{"formula": "MgO(100) surface without adsorbates", "case": "recoil ejection of O from the surface, one trajectory, outermost O atom with 5 O-Mg bonds to the surface given 13.41 eV at 50° from the outward surface normal, random unshadowed azimuth, cell area 1.41 nm², T = 0 K", "xc": "r2SCAN molecular dynamics", "perpendicular kinetic energy E⊥ of O at 6.56 fs [eV]": 5.11, "perpendicular kinetic energy E⊥ of O at 13.24 fs [eV]": 5.09, "perpendicular kinetic energy E⊥ of O at 19.88 fs [eV]": 4.53, "perpendicular kinetic energy E⊥ of O at 26.22 fs [eV]": 3.68, "perpendicular kinetic energy E⊥ of O at 34.51 fs [eV]": 2.72, "perpendicular kinetic energy E⊥ of O at 43.84 fs [eV]": 2.03}